copper (Fm-3m), ruthenium impurity atom on the (100) facet, unreconstructed, with the step along [011], on the vicinal (9 -1 1) surface with terraces 11.4 Å wide, one Ru per 7.6 Å of step, with Ru as an adatom on the terrace by DFT (PBEsol) -> magnetic moment of Ru 1.6 μB